Simulation summary

Ca2Fe2Si2N (C2/m) by r2SCAN meta-GGA → elastic stiffness C46 8.9 GPa
HfPd6Zn (P4/mmm, tetragonal) by r2SCAN meta-GGA → shear modulus μ 57.2 GPa, tensile modulus 155 GPa, Poisson's ratio (μ) 0.36, ρ 12 g/cm^3, bulk modulus 180 GPa, universal anisotropy factor AU 2.0
Cd3ZnBr8 (R-3m, rhombohedral) by r2SCAN+rVV10 → electron effective mass 0.29 m_e
MnPdPtZn (I-4m2, tetragonal) by r2SCAN meta-GGA → total magnetic moment per atom 0.00 μ_B/atom
HoCd3 (Cmcm, orthorhombic) by r2SCAN meta-GGA → interband contribution to ε2 at 0.5 eV 61, interband contribution to ε2 at 0.75 eV 46, interband contribution to ε2 at 1 eV 32, interband contribution to ε2 at 1.25 eV 31, interband contribution to ε2 at 1.5 eV 24, interband contribution to ε2 at 2 eV 15
Cu4O(PO4)2 (P-1, triclinic) by r2SCAN+U → occupation n_3d per Cu atom 9.2, DOS-weighted average of E − E_VBM over occupied Cu 3d states -3.19 eV, occupation n_3p per P atom 1.0, DOS-weighted average of E − E_VBM over occupied P 3p states -5.56 eV, occupation n_2p per O atom 5.1, DOS-weighted average of E − E_VBM over occupied O 2p states -3.32 eV
Hf2TaAlB8 (P6/mmm, hexagonal) by r2SCAN meta-GGA → color coordinate L* 78, a* 0.00, CIE 1976 b* coordinate 1, metric chroma C*ab 1
Ti2Co2Au (P4/mbm) by r2SCAN meta-GGA → volume per atom 13.7 Å^3/atom
Cr8P5 (Amm2, orthorhombic) by r2SCAN meta-GGA → largest sphere-integrated spin magnetic moment 3.11 μ_B
magnesium metaborate (C2/c, monoclinic) by r2SCAN meta-GGA → average Bader volume per Mg atom 4.7 Å3, average Bader volume per B atom 1.2 Å3, average Bader volume per O atom 11.9 Å3
CoPd6Cu (P4/mmm, tetragonal) by r2SCAN meta-GGA → Co magnetic moment 2.34 μ_B
AgAu5 (Cm, monoclinic) by r2SCAN meta-GGA → ρλ along the worst axis 11.2 ×10⁻¹⁶ Ω m²
Zr3Fe2Pd (P4/mmm, tetragonal) by r2SCAN meta-GGA → N(EF) 0.59 per eV per atom
LaRh2Al2 (P4/nmm, tetragonal) by r2SCAN meta-GGA (remark: metallic, and in good metals electrons carry most of the heat) → bulk modulus divided by modulus of rigidity 3.43, speed of sound (longitudinal) 4.86 km/s, speed of sound (transverse waves) 2.23 km/s, Debye velocity 2.51 km/s, TD 281 K, κL,min 0.73 W/(m·K)
NbVC2 (R-3m, rhombohedral) by r2SCAN meta-GGA → real part of the relative permittivity at 633 nm 3.9, imaginary relative permittivity (2nk) at 633 nm 14
La2CuN (Cmcm) by r2SCAN meta-GGA → main component Vzz of the EFG tensor at Cu 5.59 ×10²¹ V/m², Cu quadrupolar asymmetry parameter ηQ 0.59, Cu quadrupolar coupling constant CQ (absolute value) 29.7 MHz, highest Cu NQR frequency 15.7 MHz, main component Vzz of the EFG tensor at N -2.02 ×10²¹ V/m², N quadrupolar asymmetry parameter ηQ 0.09